rhombohedral CuAl [R-3m, No. 166], (11-20)-oriented surface, 8.2 Å film by DFT (LDA) -> E<sub>vac</sub> − E<sub>F</sub> 4.69 eV
MoRu [P-6m2], (11-20) surface, 4.1 Å film by r2SCAN+SOC -> E<sub>vac</sub> − E<sub>F</sub> 4.00 eV
monoclinic AlNbTe<sub>4</sub> [P2/m, No. 10], sheet, 1 layer by PBE+D3(BJ) -> E<sub>vac</sub> − E<sub>F</sub> 4.92 eV
cubic Ni<sub>2</sub>CuZn [Fm-3m, No. 225], (110)-oriented surface, 4.0 Å film by DFT-PBEsol -> E<sub>vac</sub> − E<sub>F</sub> 4.89 eV
tetragonal HfZr<sub>2</sub>CN<sub>2</sub> [I4mm, No. 107], (110)-oriented surface, 9.2 Å film by DFT-PBE -> E<sub>vac</sub> − E<sub>F</sub> 2.56 eV
α-strontium disilicide, (001)-oriented surface, 9.7 Å film by DFT-HSE06 -> E<sub>vac</sub> − E<sub>F</sub> 3.82 eV
Cu3Au-type ZnPt<sub>3</sub>, (111)-oriented surface, 9.1 Å film by RPBE -> E<sub>vac</sub> − E<sub>F</sub> 5.02 eV
aluminum, (311) film, about 11 Å thick by DFT-PBEsol -> E<sub>vac</sub> − E<sub>F</sub> 4.32 eV
B2 IrAl [Pm-3m], (110) surface, 8.5 Å film by DFT-PBE -> E<sub>vac</sub> − E<sub>F</sub> 5.06 eV
rhombohedral nickel(II) telluride [R-3m, No. 166], sheet, 2 layers by DFT (LDA) -> E<sub>vac</sub> − E<sub>F</sub> 4.72 eV
delafossite copper indium oxide [R-3m, No. 166], (10-10)-oriented surface, 5.8 Å film by DFT-PBEsol -> E<sub>vac</sub> − E<sub>F</sub> 5.64 eV
orthorhombic ZrPtSi<sub>2</sub> [Pmn2<sub>1</sub>, No. 31], (100)-oriented surface, 6.1 Å film by DFT-PBEsol -> E<sub>vac</sub> − E<sub>F</sub> 4.34 eV
cubic Co<sub>2</sub>ZnGe [Fm-3m, No. 225], (110)-oriented surface, 8.0 Å film by DFT-PBEsol -> E<sub>vac</sub> − E<sub>F</sub> 4.98 eV
SrLaGe4 [P6/mmm], (11-20) surface, 4.4 Å film by DFT (LDA) -> E<sub>vac</sub> − E<sub>F</sub> 3.93 eV
monoclinic PdTaNbS<sub>6</sub> [Cm, No. 8], sheet, 2 layers by r2SCAN+rVV10 -> E<sub>vac</sub> − E<sub>F</sub> 5.62 eV
rhombohedral tantalum hemicarbide [R-3m, No. 166], (11-20)-oriented surface, 7.7 Å film by DFT-PBE -> E<sub>vac</sub> − E<sub>F</sub> 3.42 eV